{"compound": "freestanding HfO₂ membrane with (100) faces and 6 cation layers, derived from the monoclinic P21/c polymorph", "system": "-3% equibiaxial strain, adsorbate-free", "method": "one-shot HSE06 on r2SCAN+rVV10 orbitals and geometries", "remark": "not checked against measurements; the k-mesh can miss a band edge", "electron affinity measured from the bulk E_C to the mean of the two surface vacuum levels [eV]": 2.47}
{"compound": "freestanding Hf₀.₅Zr₀.₅O₂ membrane with (011) faces and 8 cation layers, derived from the monoclinic P21/c polymorph", "system": "alternating Hf and Zr planes, bare surfaces", "method": "one-shot HSE06 on r2SCAN+rVV10 orbitals and geometries", "remark": "not checked against measurements; the k-mesh can miss a band edge", "electron affinity measured from the bulk E_C to the mean of the two surface vacuum levels [eV]": 1.60}
{"compound": "freestanding (001)-oriented antipolar Pbca ZrO₂ thin film with a thickness of 6 cation layers", "system": "Miller indices referred to a 10.1 × 5.3 × 5.1 Å cell, under +1.5% biaxial strain, clean surfaces", "method": "one-shot HSE06 on r2SCAN+rVV10 orbitals and geometries", "remark": "not checked against measurements; the k-mesh can miss a band edge", "electron affinity measured from the bulk E_C to the mean of the two surface vacuum levels [eV]": 3.55}
{"compound": "a free-standing (001) film of 6 cation layers cut from anatase (I41/amd) TiO2", "system": "in-plane lattice relaxed, with areas as cut, bare", "method": "one-shot HSE06 on r2SCAN+rVV10 orbitals and geometries", "remark": "not checked against measurements; one-shot gaps come out too wide in this compound; the k-mesh can miss a band edge", "electron affinity measured from the bulk E_C to the mean of the two surface vacuum levels [eV]": 4.11}